## Hf1 Ti2 Zn1 (P4/mmm)
GAM results
remark: without LO-TO splitting
highest-frequency Γ mode without LO–TO splitting: 251 cm^-1

## Hg3 S1 Te2 (Imm2), in the Cd3STe2 lattice
r2SCAN results
remark: without LO-TO splitting
highest-frequency Γ mode without LO–TO splitting: 244 cm^-1

## Al1 In2 Ir3 (P4/mmm), (001) plane strained biaxially by +3.6%, remaining dimensions unchanged
PBEsol results
remark: without LO-TO splitting
highest-frequency Γ mode without LO–TO splitting: 319 cm^-1

## YZrIr2Al (I-4m2), +1.2% uniaxial strain along [001]
HSE06 results
remark: without LO-TO splitting
highest-frequency Γ mode without LO–TO splitting: 347 cm^-1

## ordered Ta0.75Nb0.25AsSe (Pm)
PBEsol results
remark: without LO-TO splitting
highest-frequency Γ mode without LO–TO splitting: 302 cm^-1

## Ag2 Au3 In1 (P-6m2)
PBEsol results
remark: without LO-TO splitting
highest-frequency Γ mode without LO–TO splitting: 168 cm^-1

## Al2 La1 Si2 (P-3m1)
PBEsol results
remark: without LO-TO splitting
highest-frequency Γ mode without LO–TO splitting: 371 cm^-1

## Ba4 Li1 Zn1 (P4/mmm)
PET-OMat-S (machine-learned potential) results
remark: without LO-TO splitting
highest-frequency Γ mode without LO–TO splitting: 212 cm^-1